| compound | case | method | remark | Ru 3d5/2 chemical shift referenced to the substrate's own Ru 3d5/2 line [eV] |
|---|---|---|---|---|
| bare RuAl(110) | surface Ru atom (bonded to 6 Al and 4 Ru, and to I of the adsorbate; 0.1 Å above the adsorbate-free surface's top heavy atom; one of 2 alike) beside intact adsorbed SiH2I2, coverage 1.00 per nm² | PBEsol ΔSCF on r2SCAN+rVV10 geometries | its lab check passed, but had no case like this; at best metastable, as a reacted form is lower | 0.11 |